Simulation summary

[revTPSS] cubic PtGe (F-43m): density of electronic states g(E) within roughly 0.2 eV on either side of the Fermi level = 0.420 states/eV per atom, mean Fermi velocity ⟨vF⟩ = 9.618 10⁵ m/s
[RPBE] rock-salt InN (Fm-3m) (remark: doubtful): density of electronic states g(E) within roughly 0.2 eV on either side of the Fermi level = 0.020 states/eV per atom
[rev-vdW-DF2] Z-phase NbCrN, -1% equibiaxial strain in (001): density of electronic states g(E) within roughly 0.2 eV on either side of the Fermi level = 0.378 states/eV per atom, total energy per atom referenced to zero strain = 5.121 meV per atom, average in-plane normal stress (+ tensile, − compressive) = -7.486 GPa
[PBE] TiMoSe4, two-dimensional (2D) nanosheet: density of electronic states g(E) within roughly 0.2 eV on either side of the Fermi level = 0.554 states/eV per atom
[WC] orthorhombic Ta2WCN2 (Amm2), +3% strain applied along the [010] axis: density of electronic states g(E) within roughly 0.2 eV on either side of the Fermi level = 0.158 states/eV per atom
[r2SCAN] tetragonal LaRhGe3 (I4mm), -1.5% equibiaxial strain in (110): density of electronic states g(E) within roughly 0.2 eV on either side of the Fermi level = 0.323 states/eV per atom, total energy per atom referenced to zero strain = 5.484 meV per atom, average in-plane normal stress (+ tensile, − compressive) = -2.848 GPa
[PBEsol] tetragonal Fe2Mn (I4/mmm) (remark: doubtful): density of electronic states g(E) within roughly 0.2 eV on either side of the Fermi level = 1.144 states/eV per atom, mean Fermi velocity ⟨vF⟩ = 3.231 10⁵ m/s, spin polarisation in the vicinity of the Fermi level = -10.56 %, maximum local spin moment = 1.497 μB
[PBE] RuAg (P-6m2): density of electronic states g(E) within roughly 0.2 eV on either side of the Fermi level = 1.262 states/eV per atom, spin polarisation in the vicinity of the Fermi level = 6.13 %
[r2SCAN] orthorhombic Ta3Al5 (Pmmm): density of electronic states g(E) within roughly 0.2 eV on either side of the Fermi level = 0.444 states/eV per atom
[PBE] trigonal WTi3CN3 (P3m1): density of electronic states g(E) within roughly 0.2 eV on either side of the Fermi level = 0.654 states/eV per atom
[PBEsol] ThNiPb (P-62m): density of electronic states g(E) within roughly 0.2 eV on either side of the Fermi level = 0.820 states/eV per atom
[LDA] VNbTe4 (P-6m2), at 4 GPa: density of electronic states g(E) within roughly 0.2 eV on either side of the Fermi level = 0.813 states/eV per atom, spin polarisation in the vicinity of the Fermi level = -16.13 %, maximum local spin moment = 0.876 μB
[PBE] cubic LiPd2Sn (Fm-3m): density of electronic states g(E) within roughly 0.2 eV on either side of the Fermi level = 0.410 states/eV per atom, mean Fermi velocity ⟨vF⟩ = 8.523 10⁵ m/s, Drude plasma energy ħω_p averaged over directions = 7.231 eV, direction-averaged ρλ = 8.463 10⁻¹⁶ Ω m²
[PBEsol] LaYTi2O6 (Fm-3m): density of electronic states g(E) within roughly 0.2 eV on either side of the Fermi level = 0.381 states/eV per atom
[LDA] trigonal NbO2 (P-3m1): density of electronic states g(E) within roughly 0.2 eV on either side of the Fermi level = 0.927 states/eV per atom, mean Fermi velocity ⟨vF⟩ = 2.384 10⁵ m/s
[PBEsol+D3(BJ)] cubic Li2AuGa (F-43m): density of electronic states g(E) within roughly 0.2 eV on either side of the Fermi level = 0.282 states/eV per atom, mean Fermi velocity ⟨vF⟩ = 10.70 10⁵ m/s
[r2SCAN] tetragonal Cu2TlS2 (I4/mmm): density of electronic states g(E) within roughly 0.2 eV on either side of the Fermi level = 0.588 states/eV per atom
[PW91] rhombohedral ordered Hf0.4Zr0.6N (R-3m): density of electronic states g(E) within roughly 0.2 eV on either side of the Fermi level = 0.339 states/eV per atom
[PBEsol] Mg2Sn2STe3 (Pmmm), +4.5% biaxial strain in the (001) plane: density of electronic states g(E) within roughly 0.2 eV on either side of the Fermi level = 0.086 states/eV per atom, total energy per atom referenced to zero strain = 29.88 meV per atom, average in-plane normal stress (+ tensile, − compressive) = 3.803 GPa
[r2SCAN] hexagonal TaVN2 (P-6m2): density of electronic states g(E) within roughly 0.2 eV on either side of the Fermi level = 0.061 states/eV per atom
[PBEsol] GeWO5 (Amm2): density of electronic states g(E) within roughly 0.2 eV on either side of the Fermi level = 0.120 states/eV per atom
[r2SCAN] cubic Cr4C3N (Pm-3m) (remark: not the ground state): density of electronic states g(E) within roughly 0.2 eV on either side of the Fermi level = 0.354 states/eV per atom, spin polarisation in the vicinity of the Fermi level = 55.55 %, maximum local spin moment = 2.125 μB
[PBE] RhPt (R-3m), +0.8% biaxial strain in the (0001) plane: density of electronic states g(E) within roughly 0.2 eV on either side of the Fermi level = 1.774 states/eV per atom, mean Fermi velocity ⟨vF⟩ = 4.070 10⁵ m/s, total energy per atom referenced to zero strain = 2.422 meV per atom, average in-plane normal stress (+ tensile, − compressive) = 3.482 GPa
[r2SCAN] monoclinic Pd3IrPt2Ge3 (Pm): density of electronic states g(E) within roughly 0.2 eV on either side of the Fermi level = 0.288 states/eV per atom